## rearranged OH-terminated amorphous SiO<sub>2</sub> with 4.1 OH/nm² replaced by F, 1.45 nm^2 surface supercell
RPBE//r2SCAN+rVV10 results
remark: a rebuilt layer, which a real surface needn't reach; one patch of a glass that a learned potential made
modification-induced vacuum level shift, measured against the potential deep inside the slab: 0.92 eV

## initially bare monoclinic HfO2(-111), after adsorbing 0.8 HCl per nm², 1.31 nm² cell
r2SCAN+rVV10 results
modification-induced vacuum level shift, measured against the potential deep inside the slab: 0.08 eV

## initially bare wurtzite ZnO(10-10), after adsorbing 4.5 HBr per nm², 1.34 nm² cell
HSE06//r2SCAN+rVV10 results
modification-induced vacuum level shift, measured against the potential deep inside the slab: 1.19 eV

## initially bare Si(100), with buckled dimers (p(2×2)), after adsorbing 0.8 HBr per nm², 1.18 nm² cell
HSE06//r2SCAN+rVV10 results
remark: r2SCAN+rVV10 missed its lab check on level shifts
modification-induced vacuum level shift, measured against the potential deep inside the slab: 0.08 eV

## initially bare AlN(10-10), after replacing 6.5 N per nm² by 3 F each, 0.93 nm² cell
rev-vdW-DF2//r2SCAN+rVV10 results
remark: a rebuilt layer, which a real surface needn't reach
modification-induced vacuum level shift, measured against the potential deep inside the slab: 1.85 eV

## initially bare bixbyite In2O3(111), after replacing 3.4 O per nm² by S, 1.78 nm^2 surface supercell
RPBE//r2SCAN+rVV10 results
modification-induced vacuum level shift, measured against the potential deep inside the slab: 0.60 eV

## rutile SnO<sub>2</sub>(110) fluorinated to 4.7 terminal and 4.7 bridging F/nm² and then modified by replacing 1.6 O/nm² at 2 F per O removed, 1.29 nm^2 surface supercell
HSE06//r2SCAN+rVV10 results
remark: a rebuilt layer, which a real surface needn't reach; sensitive to the slab's thickness
modification-induced vacuum level shift, measured against the potential deep inside the slab: -0.41 eV

## otherwise bare amorphous InGaZnO<sub>4</sub> slab carrying 12.0 adsorbed HCl per nm², 1.16 nm^2 surface supercell
rev-vdW-DF2//r2SCAN+rVV10 results
remark: a rebuilt layer, which a real surface needn't reach; one patch of a glass that a learned potential made
modification-induced vacuum level shift, measured against the potential deep inside the slab: 0.39 eV